DFT results

Calculations on the ligand transfer O* + SiF4 → O-SiF3* + F*, which hands F to a top Y atom (originally bonded to 5 O) on clean Y2O3(111) surface of the bixbyite phase (1.94 nm² cell) with HSE06-D3(BJ)//r2SCAN+rVV10 (remark: not checked against measurements; the ligand ends on another atom) yield a reaction energy relative to the separated reactants of -2.85 eV.

Calculations on the reaction SiHBr3* → SiHBr2* + Br* on Mo/Si-terminated tetragonal MoSi2(110) with rev-vdW-DF2 (remark: not checked against measurements) yield a ΔE_rxn (species adsorbed separately) of -0.41 eV.

With RPBE//r2SCAN+rVV10, we obtain for the reaction Sn(NMe2)4 → Sn(NMe2)3* + NMe2* (dissociative adsorption) on uncovered Ge(100)-p(2×2) with buckled surface dimers (1.28 nm² cell) (remark: not checked against measurements) a reaction energy from separated reactants to product of -1.34 eV and a reaction energy relative to the separated reactants, product at the best site found of -1.53 eV.

With RPBE//rev-vdW-DF2, we obtain for cyclo[C(CH2)CCCHCH(O)](ads) + O(ads) → cyclo[C(CH)CCCHCH(O)](ads) + OH(ads) on Ir(100) (remark: not checked against measurements) a ΔE_rxn (species adsorbed separately) of 0.33 eV.

With r2SCAN+rVV10//rev-vdW-DF2, we obtain for the reaction Rh(hfac)(CO)2* + H* → Rh(CO)2* + Hhfac* on Rh(100) (Hhfac: hexafluoroacetylacetone (enol), hfac: hexafluoroacetylacetonate) (remark: this method puts whole depositions too far uphill) a ΔE_rxn (species adsorbed separately) of 0.24 eV.

Calculations on the reaction HfNF* → HfN* + F* on Hf/N-terminated HfN(100) with optB88-vdW//rev-vdW-DF2 (remark: this method puts whole depositions too far uphill) yield a ΔE_rxn (species adsorbed separately) of 0.39 eV.

Calculations on the reaction In(CH3)3(g) + H* → In(CH3)2* + CH4(g) (exchange with a surface group; the molecule's C atom bonds to the surface group's H atom, and the rest of the molecule stays on the surface) at a surface In atom on InN(0001) surface with hydrogen adatoms (H on three top atoms in four, 1.30 nm² cell) with rev-vdW-DF2//r2SCAN+rVV10 (remark: not checked against measurements; a carrier lies partly on the slab's underside; its electronic state is in doubt; other bonds change too; the product isn't quite the equation's) yield a reaction energy ΔE, separated reactants → separated products of -1.60 eV and an E_des of the gaseous product of 0.18 eV.

Calculations on SiH3F* → SiH2F* + H* on Si-terminated HfSi(210) (b < c < a) with rev-vdW-DF2 (remark: not checked against measurements) yield a ΔE_rxn (species adsorbed separately) of 0.16 eV.